Calculated properties

1. amorphous phase of InGaZnO₄ (3 K/ps quench), nearest metal to an H on metal at an O vacancy holding one H (charge -1; with two electrons trapped on metals): DFT (r2SCAN) (remark: such values missed their lab check; a learned potential made the glass; some sites may ionize in a larger cell; most sites are probably less stable than at charge +1) zinc-67 quadrupolar coupling magnitude C_Q averaged across 7 sites where the atom is zinc 24.1 MHz, min abs(C_Q) of ⁶⁷Zn over 7 sites where the atom is Zn 14.4 MHz, ⁶⁷Zn NMR quadrupolar coupling magnitude abs(C_Q), highest of 7 Zn sites 37.6 MHz, standard deviation (1σ) of the magnitude of the ⁶⁷Zn quadrupolar coupling constant C_Q over 7 Zn sites 9.2 MHz
2. amorphous mixed oxide of indium, gallium and zinc in the atomic proportions 1:1:4, metal atom (of those within 4 Å) whose 1s level changes most at interstitial H (charge +1): LAK on r2SCAN geometries (remark: such values missed their lab check; a learned potential made the glass; some sites include a lasting rearrangement of the glass) zinc-67 quadrupolar coupling magnitude C_Q averaged across 8 sites where the atom is zinc 24.5 MHz, min abs(C_Q) of ⁶⁷Zn over 8 sites where the atom is Zn 7.3 MHz, ⁶⁷Zn NMR quadrupolar coupling magnitude abs(C_Q), highest of 8 Zn sites 57.8 MHz, standard deviation (1σ) of the magnitude of the ⁶⁷Zn quadrupolar coupling constant C_Q over 8 Zn sites 15.4 MHz
3. amorphous InZnO_x (In/Zn = 1/1), nearest metal to an H on metal at an O vacancy holding one H (charge +1): DFT (r2SCAN) (remark: such values missed their lab check; a learned potential made the glass; some sites include a lasting rearrangement of the glass) zinc-67 quadrupolar coupling magnitude C_Q averaged across 6 sites where the atom is zinc 21.4 MHz, min abs(C_Q) of ⁶⁷Zn over 6 sites where the atom is Zn 10.7 MHz, ⁶⁷Zn NMR quadrupolar coupling magnitude abs(C_Q), highest of 6 Zn sites 31.6 MHz, standard deviation (1σ) of the magnitude of the ⁶⁷Zn quadrupolar coupling constant C_Q over 6 Zn sites 7.5 MHz
4. amorphous In-Ga-Zn oxide (In:Ga:Zn = 1:1:2), metal atom (of those within 4 Å) whose 1s level changes most at an O vacancy (charge +2): DFT (r2SCAN) (remark: such values missed their lab check; a learned potential made the glass; some sites include a lasting rearrangement of the glass) zinc-67 quadrupolar coupling magnitude C_Q averaged across 9 sites where the atom is zinc 49.6 MHz, min abs(C_Q) of ⁶⁷Zn over 9 sites where the atom is Zn 38.4 MHz, ⁶⁷Zn NMR quadrupolar coupling magnitude abs(C_Q), highest of 9 Zn sites 58.0 MHz, standard deviation (1σ) of the magnitude of the ⁶⁷Zn quadrupolar coupling constant C_Q over 9 Zn sites 5.9 MHz
5. amorphous In-Ga-Zn oxide (In:Ga:Zn = 2:1:1), nearest metal to an H on metal at interstitial H (charge -1): DFT (r2SCAN) (remark: such values missed their lab check; a learned potential made the glass; some sites include a lasting rearrangement of the glass; most sites probably have a lower form) zinc-67 quadrupolar coupling magnitude C_Q averaged across 10 sites where the atom is zinc 19.7 MHz, min abs(C_Q) of ⁶⁷Zn over 10 sites where the atom is Zn 8.9 MHz, ⁶⁷Zn NMR quadrupolar coupling magnitude abs(C_Q), highest of 10 Zn sites 31.1 MHz, standard deviation (1σ) of the magnitude of the ⁶⁷Zn quadrupolar coupling constant C_Q over 10 Zn sites 7.7 MHz, magnitude of the ⁷¹Ga quadrupole coupling constant C_Q, averaged over 7 sites where the metal is Ga 16.1 MHz, lowest absolute value of e²qQ/h (C_Q) for ⁷¹Ga among 7 such sites occupied by gallium 2.6 MHz